DFT results

H-terminated Si(111) (one H per surface Si atom), ordered monolayer of the alkene C8H7F9 (Si-H* + R-CH=CH2 → Si-CH2CH2R*, R = 1H,1H,2H,2H-perfluorohexyl), molecular coverage 2.61 nm⁻², 1 per periodic cell
functional: rev-vdW-DF2
remark: not checked against measurements
reaction energy per molecule relative to the uncoated surface and gas-phase molecules (negative = favorable): -1.82 eV
ΔE_rxn per unit area (vs uncoated surface + gas, negative if exothermic): -4.8 eV/nm²

bare rutile TiO2(110), ordered monolayer of the alcohol C8H18O (R-OH → RO* + H*, R = octyl, H* on a surface anion), 5.23 molecules per nm², 2 per cell
functional: optB88-vdW on rev-vdW-DF2 geometries
remark: not checked against measurements; sensitive to the slab's thickness; protons moved, so the layer isn't quite the equation's product
reaction energy per molecule relative to the uncoated surface and gas-phase molecules (negative = favorable): -1.79 eV

clean GaN(10-10) surface, ordered monolayer of the amine C12H27N (R-NH2 → RNH2*, R = dodecyl), molecular coverage 4.06 nm⁻², 2 per periodic cell
functional: rev-vdW-DF2
remark: not checked against measurements; protons moved, so the layer isn't quite the equation's product
reaction energy per molecule relative to the uncoated surface and gas-phase molecules (negative = favorable): -2.81 eV
ΔE_rxn per unit area (vs uncoated surface + gas, negative if exothermic): -11.4 eV/nm²

bare (001) surface of the monoclinic polymorph of ZrO2, ordered monolayer of the phosphonic acid C6H7O3P (R-PO(OH)2 → RPO3H* + H*, R = phenyl, H* on a surface anion), molecular coverage 3.73 nm⁻², 1 per periodic cell
functional: rev-vdW-DF2
remark: not checked against measurements; the surface may rebuild to a lower form; includes a rearrangement of the surface
reaction energy per molecule relative to the uncoated surface and gas-phase molecules (negative = favorable): -3.48 eV
ΔE_rxn per unit area (vs uncoated surface + gas, negative if exothermic): -13.0 eV/nm²

clean Ta(110), ordered monolayer of the carboxylic acid C7HF5O2 (R-COOH → RCOO* + ½ H2, R = pentafluorophenyl), molecular coverage 4.35 nm⁻², 2 per periodic cell
functional: optB88-vdW on rev-vdW-DF2 geometries
remark: not checked against measurements; a carboxylate has bent over, and binds through its carbon too
reaction energy per molecule relative to the uncoated surface and gas-phase molecules (negative = favorable): -3.94 eV

clean β-Ga2O3 (010) surface, ordered monolayer of the sulfonic acid C6H6O3S (R-SO3H → RSO3* + H*, R = phenyl, H* on a surface anion), molecular coverage 2.91 nm⁻², 2 per periodic cell
functional: BEEF-vdW on rev-vdW-DF2 geometries
remark: not checked against measurements; the uncoated surface has a lower, rebuilt form
reaction energy per molecule relative to the uncoated surface and gas-phase molecules (negative = favorable): -2.68 eV

bare α-Al2O3(1-102) slab, ordered monolayer of the alcohol C10H5F17O (R-OH → RO* + H*, R = 1H,1H,2H,2H-perfluorodecyl, H* on a surface anion), molecular coverage 2.74 nm⁻², 2 per periodic cell
functional: r2SCAN+rVV10 on rev-vdW-DF2 geometries
remark: not checked against measurements
reaction energy per molecule relative to the uncoated surface and gas-phase molecules (negative = favorable): -2.66 eV

uncoated wurtzite-phase ZnO (10-10), ordered monolayer of the amine C6H7N (R-NH2 → RNH2*, R = phenyl), molecular coverage 3.98 nm⁻², 2 per periodic cell
functional: r2SCAN+rVV10 on rev-vdW-DF2 geometries
remark: not checked against measurements
reaction energy per molecule relative to the uncoated surface and gas-phase molecules (negative = favorable): -1.69 eV